Q: What does DFT (r2SCAN) give for Sc6Cu2O (space group P21/c)?
A: The field gradient Vzz (Cu) is 1.63 ×10²¹ V/m², the field gradient's asymmetry (Cu) is 0.81, the quadrupole coupling size (Cu) is 8.69 MHz, the highest NQR line (Cu) is 4.79 MHz, the field gradient Vzz (O) is -0.24 ×10²¹ V/m² and the field gradient's asymmetry (O) is 0.72.